- lone F atom on a substrate-free monolayer of hexagonal BN with one vacant N site, the relaxed defect's faces differ, one named the top side: r2SCAN+rVV10 (remark: r2SCAN+rVV10 missed the one such barrier measured; only between two bound sites, not for getting free; leaving the opening costs more) barrier to pass through the sheet from where it lands, from above 3.39 eV, penetration barrier from the landing site, approaching from below 3.39 eV
- isolated Pd atom on free-standing monolayer 1H-MoS2 stretched biaxially by 4%, with two closest-spaced S vacancies on opposite faces: HSE06+rVV10 on r2SCAN+rVV10 geometries (remark: not checked against measurements; assumes that the spin changes freely; leaving the opening costs more) permeation barrier across the sheet, referenced to the landing site 0.94 eV
- one Re atom on free-standing monolayer 1H-WSe2 with a vacancy of one W and all its six Se neighbours: r2SCAN+rVV10 (remark: not checked against measurements; the empty opening is metastable; the atom falls into the opening, which then holds it; leaving the opening costs more) permeation barrier across the sheet, referenced to the landing site 0.00 eV
- one Zr atom on free-standing monolayer 1T-HfSe2 with two Se vacancies, one in each face and as close as they can be: r2SCAN+rVV10 (remark: not checked against measurements; the empty opening is metastable; assumes that the spin changes freely) permeation barrier across the sheet, referenced to the landing site 1.17 eV, E_b for penetration through the sheet, from the most stable site 1.22 eV